DFT results

amorphous In-Ga-Zn-O (In:Ga:Zn = 1:3:6), nearest metal to an H on metal at an O vacancy holding two H (charge 0)
functional: HSE06 on r2SCAN geometries
remark: such values missed their lab check; a learned potential made the glass
⁶⁷Zn QCC magnitude (C_Q), avg. of 7 sites where the metal is Zn: 30.9 MHz
unsigned ⁶⁷Zn QCC (C_Q), min. over 7 Zn sites: 14.2 MHz
largest absolute ⁶⁷Zn quadrupole coupling constant C_Q among 7 sites occupied by Zn: 45.2 MHz
1σ variation over 7 Zn sites in the unsigned ⁶⁷Zn NMR quadrupolar coupling C_Q: 10.8 MHz